At the DD-PBE0 level, BaSrMgTe3 (space group Cmcm) shows a calculated bandgap energy of 2.70 eV.